First-principles data

At the GGA-PBE level, CdTe shows a hole eff. mass (directional harmonic avg.) of 0.154 m_e. Experimentally, it has a hole mass of 0.72 m_e.